| Crystal | Space group | System | Theory | Remark | Result |
|---|---|---|---|---|---|
| α-gallium oxide | R-3c, no. 167 | Ag at an interstitial site | r2SCAN meta-GGA | the spin is unsure; a lower state may be missing; the guest may have taken a host atom's site | number of singly occupied orbitals in the +5 charge state 0.0 |
| alpha-cristobalite SiO2 (101) surface bearing 4.9 F per square nanometre | - | ligand transfer F* + HCOOH → HCOO* + HF, which hands HCOO to a top Si atom (originally bonded to 3 O and 1 F), in-plane supercell area: 1.63 nm2 | transition-state theory on ωB97M-V//r2SCAN+rVV10 with a CCSD(T) cluster correction | r2SCAN+rVV10 missed its lab check on barriers | log10 of the reaction rate per free site (s⁻¹) from the gas at 1 Torr and 150 °C -6.2; log10 of the reaction rate per free site (s⁻¹) from the gas at 1 Torr and 250 °C -4.9; log10 of the reaction rate per free site (s⁻¹) from the gas at 1 Torr and 350 °C -4.0; log10 of the rate constant (s⁻¹) from the adsorbed state at 150 °C 0.1; log10 of the rate constant (s⁻¹) from the adsorbed state at 250 °C 2.2; log10 of the rate constant (s⁻¹) from the adsorbed state at 350 °C 3.6 |
| gallium phosphide | - | Cu on the Ga site, charge -1, spin 1/2, about C1 symmetry, nucleus: P with 1 Cu at 2.29 Å and 3 Ga at 2.32 to 2.35 Å, 2.29 Å from the atom with the most spin | r2SCAN on HSE06 geometries | - | atomic spin population (Voronoi partitioning) 0.052 electrons |
| bare amorphous Al2O3 substrate | - | C atom (in C2H5; bonded to 2 H and C, and to Al of the surface) of reacted ZnEt2 (split into C2H5Zn (on O) and C2H5 (on Al)), coverage 0.90 × 10¹⁴ cm⁻² | PBEsol ΔSCF on r2SCAN+rVV10 geometries | its lab check passed, but had no case like this; one small patch, and a learned potential made the glass; other products may be lower | C 1s core-level binding energy (CLBE, from the surface's pre-adsorption vacuum level, aligned to one measured peak) 289.05 eV |
| amorphous In-Zn mixed oxide with a molar In-to-Zn ratio of 1:5 | - | O atom (bonded to 1 In and 2 Zn at 1.95 to 2.06 Å), defect-free quenched configuration #4 | HSE06 on r2SCAN geometries | such values missed their lab check; a learned potential made the glass | nuclear quadrupole coupling constant C_Q of ¹⁷O -3.42 MHz |
| amorphous SiO2 on amorphous InGaZnO4 | - | O atom (bonded to 2 Zn at 1.94 to 2.06 Å, 1 Ga at 1.97 Å and 1 In at 2.14 Å; 2.8 Å from the defect's centre; 3.4 Å into the amorphous InGaZnO4 from the interface) at an O vacancy with added N (charge -1; 0.9 Å into the amorphous InGaZnO4 from the interface) in a stack | PBEsol ΔSCF on HSE06 geometries | atoms' shifts narrowly missed their lab check; one small model of the interface | XPS binding-energy shift of O 1s from the same atom's defect-free value -0.51 eV; O 1s chemical shift due to initial-state effects, relative to the same atom in the defect-free system -0.48 eV; final-state term of ΔE_B(O 1s) relative to the same atom in the defect-free model -0.03 eV |
| cubic carbon | Fd-3m, no. 227 | defect pair of the vacancy and H at an interstitial site, net spin moment: 2 μB for charge -1, 1 μB for charge -2 | HSE06 hybrid DFT | such values missed their lab check | spectral width of the emission at T = 0 K (e⁻ capture, initial q = -1) 0.24 eV; free-to-bound emission linewidth at 0 K (hole capture in charge state -2) 0.28 eV |
| cubic boron nitride | F-43m, no. 216 | H at an interstitial site, total magnetization (μB): 1 for q = 0, 0 for q = -1, metastable minimum for q = 0 | HISS | such barriers missed their lab check, and real ones can be far lower | classical barrier to electron trapping by the defect in charge state 0, from configuration-coordinate curves 0.89 eV; activation barrier for capture of an electron at charge 0, Marcus model 0.06 eV; Marcus hole-capture barrier, q = -1 0.90 eV |
| clean hexagonal La2O3(0001) | - | gain peak (mostly the antisymmetric C-H stretch of CH3 bonded to Si; the lower in wavenumber of 2 such) in the infrared difference spectrum (after less before, reacting groups only, field normal to the surface, 20 cm-1 line width) of the step SiMe3(NMe2) → SiMe3* + NMe2*, slab model with a cell area of 1.2 nm² | r2SCAN+rVV10 | not checked against measurements; the product may have lower forms | per-cell gain in infrared absorption intensity, given as that of one equally tall line 1.5 km/mol |
| 4H-silicon carbide | P6_3mc, no. 186 | defect pair of a C antisite on the Si site and P on the Si site, lowest formation energy configuration for each q | HSE06 hybrid DFT | a charge isn't stable at this strain; not checked against measurements | change in defect formation energy at -2% biaxial strain in the (001) plane for charge state -1, with the Fermi level at the VBM -356 meV |
| silicon | - | defect pair of a substitutional In dopant and Co at an interstitial site, charge 0, spin 1, about C3v symmetry, nucleus: Si with 4 Si at 2.35 to 2.36 Å, 4.52 Å from the atom with the most spin, mean of 3 alike | HSE06 hybrid DFT | the isotropic part lacks core polarization | isotropic hyperfine interaction with the ²⁹Si nucleus -3.94 MHz; ²⁹Si anisotropic hyperfine parameter b (with A∥ = a + 2b) -0.46 MHz |
| Sc(CH3)2Br + Al(CH3)3 → Sc(CH3)3 + Al(CH3)2Br (gas-phase ligand exchange) | - | - | ωB97M-V//ωB97X-D3(BJ) | not checked against measurements | H(products) − H(reactants) at 298 K 67.8 kJ mol⁻¹; free enthalpy of reaction Δ_rG at 100 °C and 1 bar 62.5 kJ mol⁻¹; free enthalpy of reaction Δ_rG at 200 °C and 1 bar 60.9 kJ mol⁻¹; free enthalpy of reaction Δ_rG at 300 °C and 1 bar 59.3 kJ mol⁻¹; free enthalpy of reaction Δ_rG at 400 °C and 1 bar 57.6 kJ mol⁻¹ |